Simulation summary

TiN(100) (bare) versus OH-terminated a-Al2O3 at 7.2 per nm², initial uptake of bis(tert-butylimido)bis(dimethylamido)molybdenum after the inhibitor 3-hexyne (100 Pa; a full layer wherever it stays), precursor gas at 10 Pa by transition-state theory on optB88-vdW//r2SCAN+rVV10 (no better than guessing on published processes) (remark: r2SCAN+rVV10 missed its lab check on sticking probabilities; first steps on ideal surfaces, not a film's selectivity; one patch of a glass that a learned potential made; the limits are for a further step that takes 1 s or no time; the slab has a lower form; this approach missed its lab check on selectivity; uptake on TiN(100) is rough) → lower limit of lg(r_TiN(100)/r_Al2O3) at 350 °C -24.5, upper-bound log10 uptake-rate ratio TiN(100)/Al2O3 at 350 °C -22.2